Calculated properties

1. rock-salt CaSe (110) in #225, 6.2 Å slab: r2SCAN meta-GGA mean NN distance 2.921 Å, separation of the film's two opposite outermost atomic planes 4.233 Å, minimum atomic pair distance r_min 2.868 Å